SiC (silicon carbide) (#216), Si_C antisite at the Si core of the Lomer edge dislocation, Burgers vector 1/2⟨110⟩, line along ⟨110⟩, glide plane (001), core structure: 5/7 ring, one defect per 12.3 Å of line by r²SCAN (remark: not checked against measurements; the crystal between the cell's cores is strongly sheared) => (+1/0) transition level above the bulk valence band maximum for the defect at the dislocation core 0.43 eV, ε(+1/0) − E_VBM in the bulk 0.12 eV
GaAs (F-43m), interstitial Ni at the As core of the 90° Shockley partial, Burgers vector 1/6⟨112⟩, line along ⟨110⟩, glide plane (111), core structure: glide set, with the double-period reconstruction, one defect per 16.0 Å of line by HSE06 on r2SCAN geometries (remark: not checked against measurements; includes the potential of a charged line, which depends on the cell) => (0/-1) transition level above the bulk valence band maximum for the defect at the dislocation core 0.36 eV, (-1/-3) transition level above the bulk valence band maximum for the defect at the dislocation core 0.90 eV
Si (Fd-3m), interstitial W at the 90° Shockley partial, Burgers vector 1/6⟨112⟩, line along ⟨110⟩, glide plane (111), core structure: glide set, with the double-period reconstruction, one defect per 15.4 Å of line by r²SCAN (remark: not checked against measurements) => (+1/0) transition level above the bulk valence band maximum for the defect at the dislocation core 0.11 eV, ε(+1/0) − E_VBM in the bulk 0.12 eV
GaN (gallium nitride) (#186), B_Ga at the perfect basal screw dislocation, Burgers vector 1/3⟨11-20⟩, line along ⟨11-20⟩, core structure: shuffle set, in the middle of a six-membered ring, one defect per 12.7 Å of line by r²SCAN (remark: not checked against measurements) => (+1/0) transition level above the bulk valence band maximum for the defect at the dislocation core 0.73 eV